## isolated slab with 6 metal-atom layers built from bulk ferroelectric Pca21 Hf0.5Zr0.5O2 in the (001) orientation, polar axis c, Hf and Zr in alternate planes, 1×2 cell, with 2 × (OH⁻ added on the positive face and H⁺ added on the negative face), doped with 1 Sr for Hf and 1 O vacancy per 53 Å² cell, dopants in the outermost cation layer at the polarization's negative face
r2SCAN on r2SCAN+rVV10 geometries results
remark: not checked against measurements
dopant formation energy with rock-salt SrO as source and monoclinic HfO2 as sink: -1.522 eV per Sr